At the RPBE//r2SCAN+rVV10 level, the reaction Si3H8(g) + H* → Si2H5* + SiH4(g) (exchange with a surface group; the molecule's Si atom gives one of its own H atoms to the leaving group, and takes the surface's) at a surface Sn atom next to Ge on hydrogen-passivated germanium (001) surface with 2×1 periodicity (surface cell area 2.56 nm²) (remark: not checked against measurements; a lower path may exist) shows a surface reaction barrier from the adsorbed reactant, E_act of 1.57 eV, a transition state energy with respect to the isolated reactants of 2.00 eV, a reverse barrier height with respect to the products in their adsorbed state of 2.11 eV and an overall kinetic barrier for reaction and desorption (largest cumulative climb between any state and a later one) of 2.00 eV.